HSE06 gives the complex formed by the oxygen vacancy and the gallium vacancy in InGaZnO₄ (P2/m) (Ga and Zn ordered in rows, charge 0, spin 1/2, on the O site with 2 Ga and 2 Zn at a mean 1.99 Å, about C1 symmetry, nucleus: Ga with 5 O at 1.87 to 2.17 Å, 1.88 Å from the atom with the most spin) a spin density integrated over the atom's Voronoi cell of -0.010 electrons, a Ns↑ − Ns↓ in the atom's PAW sphere of -0.006 electrons, a site-projected net spin of p character (PAW sphere) of -0.010 electrons and a d-projected spin magnetization within the atom's PAW sphere of 0.001 electrons.
HSE06 predicts that interstitial H in alpha-quartz SiO2 (P3221) (net spin 1 μB at charge 0 and 0 μB at charge -1) (remark: one charge is never the lowest (negative U); such energies were too low in their lab check) has a vertical emission energy for radiative capture of an electron by the defect in charge state 0 of 0.44 eV, a vertical electron photoionization energy of the defect in charge state -1 of 5.71 eV, a vertical emission energy for recombination of a valence band hole with the defect in charge state -1 of 2.11 eV and a vertical photoionisation energy for hole release from charge state 0 of 7.38 eV.
LAK on r2SCAN geometries predicts that an O atom (bonded to 2 In, 1 Ga and 1 Zn at 2.04 to 2.25 Å) in amorphous In-Ga-Zn-O (In:Ga:Zn = 3:1:2) (quenched sample no. 7, free of defects) (remark: such values missed their lab check; a learned potential made the glass) has an electric quadrupole coupling constant C_Q of the O-17 nucleus of 4.08 MHz.
LDA on r2SCAN+rVV10 geometries predicts that V_O at the 180° (010) domain wall in orthorhombic Pca2_1 HfO₂ (Pbca-like wall, tetragonal mode reversed, polar layers in registry, charge state +2, defect at (0.25, 0.75, 0.25) in the nonpolar parent cell, 3-fold coordinated O site, one defect per 53 Å² of wall, wall motion with O passing through the cation plane) (remark: not checked against measurements; uncorrected for its images' field, which can attract the wall) has a barrier to the wall stepping through the defect in the more favourable direction of 0.972 eV, an Ea for the wall step through the defect, harder direction of 1.070 eV, an overall activation energy for the domain wall to cross the defect, easier direction of 1.107 eV and an overall migration barrier of the domain wall past the defect in the harder direction of 1.109 eV.
r2SCAN+rVV10//rev-vdW-DF2 predicts that the reaction Ru(chd)(CO)3(g) → Ru(s) + chd(g) + 3 CO(g) (chd: 1,3-cyclohexadiene) (remark: this method missed its lab check, putting depositions too far uphill) has a ZPE-uncorrected reaction energy (electronic energies only) of 3.02 eV, a ΔrG at 200 °C, pi = 1 bar for every gas of 0.71 eV, a ΔrG at 300 °C, pi = 1 bar for every gas of 0.27 eV and a ΔrG at 400 °C, pi = 1 bar for every gas of -0.16 eV.
r2SCAN predicts that P42/nmc tetragonal HfO₂ containing 3.12% tin on the metal sites (zero stress, one Hf₃₁SnO₆₄ special quasirandom structure (SQS)) (remark: not checked against measurements; the tetragonal cell has distorted in this method) has a minimum pseudocubic lattice parameter of 5.064 Å, a length of the middle pseudocubic axis of 5.079 Å and a pseudocubic long-axis length of 5.214 Å.
ωB97X-D3(BJ) predicts that the transition state of the gas-phase reaction HfCpCl3 + cyclo[CH2SiH2CH2SiH2] → Hf(CH2SiH2CH2SiH2(cyclo[CHCHCHCHCH]))Cl3 (singlet path; second reactant: a molecular model of a carbosilane ring of two Si; surface modeled: a low-k organosilicate) (remark: another of the model's groups binds in the highest saddle, which may lie too low) has a bond order (Mayer) of the additional Hf···Si bonding interaction between the reactants of 0.34, a length of the additional C-Si bond between the two reactants of 2.62 Å, a bond order (Mayer) of the additional C···Si bonding interaction between the reactants of 0.23 and a sum of Hirshfeld charges on the atoms of the first reactant of -0.10 e.
PBEsol predicts that vacancy-assisted diffusion of substitutional nitrogen on oxygen sites in tetragonal rutile SnO₂ (path: the lowest for long-range travel along one line, charge +1) (remark: a rival form or path lies close; not checked against measurements) has an activation volume for migration (positive when the barrier increases with pressure) of -1.5 Å³, a rate of change of the diffusion barrier with equibiaxial tensile strain in the (001) plane of 63 meV/%, a smallest signed change in migration barrier per unit tensile strain over all orientations, uniaxial stress along [100] of -42 meV/% and a max. dE_m/dε over orientations (uniaxial stress ∥ [100], tensile ε > 0) of 66 meV/%.